At the PET-OMAD-S (machine-learned potential) level, Hf_Ti in tetragonal TiIrCo2 in No. 123 (1 in 8) shows a substitutional energy of 0.2 eV.
At the PET-MAD-S 1.6+D3(BJ) (machine-learned potential) level, Te substituting for S in SnPt2SSe5 in P3m1 (1 in 4) shows a substitutional energy of 0.0 eV.
At the HSE06 hybrid DFT level, La_Ba in monoclinic Ba2Pt8As in No. 8 (1 in 6) shows a substitutional energy of -1.7 eV.
At the HSE06 hybrid DFT level, Bi_Se (site 7 of 7) in a sheet of Sn4SSe7 (1 in 21) (remark: doubtful) shows a substitutional energy of 1.9 eV.